compound  system  theory  remark  result
WCl5 on hydroxylated bixbyite In2O3(111) with 3.4 bridging OH per nm²  molecularly adsorbed at 0.56 per nm²  r²SCAN+rVV10  the gap nearly closes, so it's sensitive to the cell and method; a bond of the surface opens  slab deformation energy 3.73 eV; deformation energy of the adsorbate 2.07 eV; interaction energy between the deformed adsorbate and the deformed surface -9.54 eV; non-local dispersion part of the adsorption energy -0.49 eV; change in zero-point energy upon adsorption 0.02 eV; highest harmonic ν̃ of the adsorbate 374 cm^-1
B2H6 + chlorinated monoclinic HfO2(-111) system with 2.3 terminal and 6.9 bridging Cl per nm²  molecularly adsorbed at 0.76 per nm²  r²SCAN+rVV10  -  slab deformation energy 0.00 eV; deformation energy of the adsorbate 0.00 eV; interaction energy between the deformed adsorbate and the deformed surface -0.23 eV; non-local dispersion part of the adsorption energy -0.16 eV
NF3 on the unhydroxylated clean wz-ZnO(10-10) surface  molecularly adsorbed at 0.75 per nm²  r²SCAN+rVV10  at best metastable, as a reacted form is lower in r2SCAN+rVV10  slab deformation energy 0.02 eV; deformation energy of the adsorbate 0.02 eV; interaction energy between the deformed adsorbate and the deformed surface -0.46 eV; non-local dispersion part of the adsorption energy -0.18 eV; change in zero-point energy upon adsorption 0.03 eV; highest harmonic ν̃ of the adsorbate 1065 cm^-1
MoCl5 adsorbed on GaN(0001), with OH on three in four of the top Ga atoms and H2O on the rest  coverage 0.95 per nm², intact  r²SCAN+rVV10  the slab has an unscreened polarization field; the surface is metastable, as it has a lower form; at best metastable, as a reacted form is lower in r2SCAN+rVV10; a bond of the surface opens  slab deformation energy 3.34 eV; deformation energy of the adsorbate 1.83 eV; interaction energy between the deformed adsorbate and the deformed surface -6.97 eV; non-local dispersion part of the adsorption energy -0.56 eV; change in zero-point energy upon adsorption 0.04 eV; highest harmonic ν̃ of the adsorbate 380 cm^-1
N adatom on clean GaSb(110)  θ = 0.63 nm⁻²  r²SCAN+rVV10  a bond of the surface opens  slab deformation energy 1.61 eV; interaction energy between the deformed adsorbate and the deformed surface -5.00 eV; non-local dispersion part of the adsorption energy -0.07 eV; change in zero-point energy upon adsorption 0.09 eV; highest harmonic ν̃ of the adsorbate 731 cm^-1
SiF4 adsorbed on bare β-Ga2O3(010)  coverage 0.73 per nm², intact  r²SCAN+rVV10  the surface is metastable, as it has a lower form; at best metastable, as a reacted form is lower in r2SCAN+rVV10  slab deformation energy 0.90 eV; deformation energy of the adsorbate 3.68 eV; interaction energy between the deformed adsorbate and the deformed surface -6.84 eV; non-local dispersion part of the adsorption energy -0.34 eV; change in zero-point energy upon adsorption 0.03 eV; highest harmonic ν̃ of the adsorbate 858 cm^-1
EtSH adsorbed on GaAs(100)-(2×2), ending in As dimers with one H each  molecularly adsorbed at 0.78 per nm²  r²SCAN+rVV10  -  slab deformation energy 0.00 eV; deformation energy of the adsorbate 0.00 eV; interaction energy between the deformed adsorbate and the deformed surface -0.44 eV; non-local dispersion part of the adsorption energy -0.24 eV
O3 adsorbed on hydroxylated MgO(111), with 13.1 bridging OH per nm²  coverage 1.09 per nm², intact  r²SCAN+rVV10  the gap nearly closes, so it's sensitive to the cell and method  slab deformation energy 0.18 eV; deformation energy of the adsorbate 0.10 eV; interaction energy between the deformed adsorbate and the deformed surface -0.99 eV; non-local dispersion part of the adsorption energy -0.11 eV; change in zero-point energy upon adsorption 0.00 eV; highest harmonic ν̃ of the adsorbate 1089 cm^-1
OH/Ag(111), clean surface  molecularly adsorbed at 0.87 per nm²  r²SCAN+rVV10  -  slab deformation energy 0.13 eV; deformation energy of the adsorbate 0.01 eV; interaction energy between the deformed adsorbate and the deformed surface -2.84 eV; non-local dispersion part of the adsorption energy -0.13 eV; change in zero-point energy upon adsorption 0.11 eV; highest harmonic ν̃ of the adsorbate 3802 cm^-1
H2O2/Ni(111), clean surface  molecularly adsorbed at 1.20 per nm²  r²SCAN+rVV10  at best metastable, as a reacted form is lower in r2SCAN+rVV10  slab deformation energy 0.06 eV; deformation energy of the adsorbate 0.02 eV; interaction energy between the deformed adsorbate and the deformed surface -0.80 eV; non-local dispersion part of the adsorption energy -0.19 eV; change in zero-point energy upon adsorption 0.02 eV; highest harmonic ν̃ of the adsorbate 3628 cm^-1
SiMe3(NHSiMe3) adsorbed on Si(110), with one H on each top Si atom  molecularly adsorbed at 0.80 per nm²  r²SCAN+rVV10  -  slab deformation energy 0.01 eV; deformation energy of the adsorbate 0.03 eV; interaction energy between the deformed adsorbate and the deformed surface -0.47 eV; non-local dispersion part of the adsorption energy -0.37 eV